formula & space group & system & functional & density of states within about 0.4 eV of the Fermi level [states/eV per atom] \\
\hline
Si2CGe & P3m1 & neutral Ge vacancy, 36-atom cell & GGA-PBEsol & 0.184 \\
silver subfluoride (Ag2F) & P-3m1 & - & GGA-PBEsol & 0.122 \\
tetragonal LaRu2Al2B & P4/mmm & platinum dopant on a ruthenium site (Pt_Ru), 1 in 8 & GGA-PBE & 0.402 \\
monoclinic W3MoTe4Se4 & Pm & - & optB86b-vdW & 0.283 \\